{"compound": "Si(100)-(2×1), with one H on each dimer atom, after replacing 0.8 H per nm² by I", "system": "1.18 nm² cell", "method": "r²SCAN+rVV10", "remark": "from a provisional projection", "pre-modification mean ICOHP of the Si-Si back bonds that survive, at surface Si that becomes bonded to 1 added I [eV]": -5.35, "back-bond strength as mean ICOHP after modification, intact Si–Si bonds of surface Si bonded to 1 added I [eV]": -5.32}